DFT results

[r2SCAN+rVV10] orthorhombic Li3O7W2 [Cmc21]: shear modulus = 73 GPa, Young modulus = 177 GPa
[r²SCAN] HgCdTe2 [P3m1]: shear modulus = 13 GPa, Young modulus = 36 GPa
[r²SCAN] trigonal Ga2N4ZnZr [P3m1]: shear modulus = 108 GPa, Young modulus = 273 GPa
[r²SCAN] CaTiSiF2 [P3m1]: shear modulus = 35 GPa, Young modulus = 91 GPa
[r2SCAN+U] BiNi2Au5O12 [Cm]: shear modulus = 21 GPa, Young modulus = 56 GPa
[r²SCAN] tetragonal Be2C3Si2 [P42/nmc]: shear modulus = 201 GPa, Young modulus = 457 GPa
[GGA-PBEsol] rhombohedral MoNbTiV3 [R3m]: shear modulus = 52 GPa, Young modulus = 143 GPa
[r²SCAN] hexagonal CdLa6Y [P-6]: shear modulus = 10 GPa, Young modulus = 27 GPa
[r²SCAN] tetragonal PdPtSe2 [P42/m]: shear modulus = 32 GPa, Young modulus = 87 GPa
[r2SCAN+rVV10] orthorhombic CaI3Rb [Pnma]: shear modulus = 9 GPa, Young modulus = 22 GPa
[r²SCAN] MgMnPd [P4/nmm]: shear modulus = 36 GPa, Young modulus = 94 GPa
[r²SCAN] cubic BeS2 [Pa-3]: shear modulus = 65 GPa, Young modulus = 158 GPa
[r²SCAN] Ba6Gd2W3O18 [R-3]: shear modulus = 50 GPa, Young modulus = 130 GPa
[r²SCAN] orthorhombic S2Sc4Si [Cmcm]: shear modulus = 52 GPa, Young modulus = 132 GPa
[r²SCAN] cubic silver(I) iodide [F-43m]: shear modulus = 5 GPa, Young modulus = 14 GPa [experimental value: AgI (β, P63mc): shear modulus = 4.4 GPa, Young's modulus = 12 GPa]
[r²SCAN] Sr2Hf3O8 [C2/m]: shear modulus = 51 GPa, Young modulus = 134 GPa
[r²SCAN] wurtzite silver(I) bromide: shear modulus = 2 GPa, Young modulus = 7 GPa [experimental value: AgBr (Fm-3m): shear modulus = 8.7 GPa (isotropic-solid value), Young's modulus = 25.3 GPa]
[r2SCAN+U] tetragonal O25Ta9V [I-4]: shear modulus = 83 GPa, Young modulus = 216 GPa
[r2SCAN+rVV10] Ti3Fe5ZnSn3 [P3m1]: shear modulus = 68 GPa, Young modulus = 175 GPa
[r2SCAN+rVV10] orthorhombic K2NiP2 [Cmcm]: shear modulus = 17 GPa, Young modulus = 43 GPa
[r²SCAN] monoclinic As2S4Tm5 [P2/m]: shear modulus = 52 GPa, Young modulus = 126 GPa
[r2SCAN+rVV10] Y2Be2(BO3)3(OH)·H2O [P1]: shear modulus = 48 GPa, Young modulus = 120 GPa
[r²SCAN] AgZn2Al [R-3m]: shear modulus = 38 GPa, Young modulus = 101 GPa
[r2SCAN+rVV10] Tl4PbTeBr8 [I-4]: shear modulus = 7 GPa, Young modulus = 19 GPa
[r²SCAN] trigonal Mg7N2Sc3 [P-3m1]: shear modulus = 23 GPa, Young modulus = 62 GPa
[r²SCAN] rhombohedral Ga3O12Rh5 [R3]: shear modulus = 102 GPa, Young modulus = 269 GPa
[r2SCAN+rVV10] hexagonal B6HfTi2 [P6/mmm]: shear modulus = 259 GPa, Young modulus = 584 GPa
[r²SCAN] hexagonal C2NTa3 [P63/mmc]: shear modulus = 228 GPa, Young modulus = 560 GPa
[r²SCAN] cubic LaSrTlZn [F-43m]: shear modulus = 24 GPa, Young modulus = 60 GPa
[r²SCAN] CsGaBr4 [Pna21]: shear modulus = 4 GPa, Young modulus = 9 GPa
[r²SCAN] PtAuInBi [P3m1]: shear modulus = 25 GPa, Young modulus = 70 GPa
[r²SCAN] rhombohedral trimagnesium dinitride [R-3c]: shear modulus = 86 GPa, Young modulus = 208 GPa